Computed values

- (10-10)-oriented trigonal In2S surface (P31m), 22.8 Å film: r2SCAN surface formation energy 0.28 J/m2
- (100)-oriented orthorhombic TaCo5 surface (Cmmm), 7.1 Å film: r2SCAN+rVV10 surface formation energy 2.98 J/m2
- (001)-oriented tetragonal Rb2K2OBr2 surface (I4/mmm), 8.6 Å film: HSE06 surface formation energy 0.07 J/m2
- (010)-oriented monoclinic ordered Ga0.8Al0.2As surface (Cm), 4.0 Å film: PBEsol surface formation energy 0.59 J/m2
- (110)-oriented tetragonal ordered Sr0.5Ca1.5Zn surface (P4mm), 10.5 Å film: HSE06 (remark: doubtful: it includes the strain energy of another functional's geometry) surface formation energy 0.52 J/m2
- (11-20)-oriented rhombohedral BaIr surface (R-3m), 6.5 Å film: HSE06 (remark: doubtful: it includes the strain energy of another functional's geometry) surface formation energy 0.67 J/m2
- (110)-oriented tetragonal Zr4NbZn5 surface (P4/mmm), 4.8 Å film: r2SCAN surface formation energy 1.82 J/m2
- (100)-oriented orthorhombic Sr2BeP2 surface (Cmc2_1), 5.9 Å film: HSEsol+SOC (remark: doubtful: it includes the strain energy of another functional's geometry) surface formation energy 0.88 J/m2